First-principles data

aluminium nitride, Ru_Al, μi = μi(pure element) for every species; r2SCAN with HSE06 band edges (remark: not checked against measurements); energy of defect formation with the Fermi level at the gap centre 6.69 eV; equilibrium charge state for a mid-gap Fermi level 1 e